4H-SnS<sub>2</sub> in P6<sub>3</sub>mc, No. 186, 2D form, 3 ML
functional: r2SCAN+D3(BJ)
EA: 5.33 eV
lab value: SnS2 (P-3m1): electron affinity = 4.24 eV